Calculated properties

DFT (PBEsol) gives ordered Mg0.5Cd0.5S (P3m1, #156) a density of 3.523 g/cm³, an avg. NN distance r_NN of 2.472 Å, an a of 4.078 Å, a c of 19.72 Å and an average nearest-neighbor distance at the 4-coordinate S site of 2.487 Å. SevenNet-l3i5 (machine-learned potential) gives TiSiO4 (P2) (-1.5% uniaxial strain along [001]) a mean atomic volume of 16.7 Å³/atom. PBE0@PBE predicts that ZrGeSi2O8 (P2/m, #10) (-1% biaxial strain in the (100) plane) has a computed electronic band gap of 4.14 eV. DFT (PBEsol) predicts that RuNiAl2 (P4/mmm) (+3% biaxial strain in the (001) plane) has a mean atomic volume of 13.0 Å³/atom. MACE-MPA-0 (machine-learned potential) predicts that La5Sn3 (P63/mcm, #193) (+3% biaxial strain in the (10-10) plane) has a mean atomic volume of 35.1 Å³/atom. PET-OMat-S (machine-learned potential) gives MnNi2TiO6 (R3, #146) a mean atomic volume of 10.1 Å³/atom. PET-OMat-S (machine-learned potential) gives hcp Ir a compression modulus of 335 GPa. In experiments on Ir (fcc, Fm-3m), the bulk modulus is 341 GPa (300 K, neon pressure medium, to 70 GPa, XRD compression). DFT (PBE) predicts that Zr3Mo2CrN6 (P3m1) (remark: not the ground state) has a near-Fermi-level density of states (DOS, window half-width ≈ 0.4 eV) of 0.454 states/eV per atom, a spin polarization near E_F of 7.79 % and a largest atomic spin magnetic moment of 2.092 μ_B.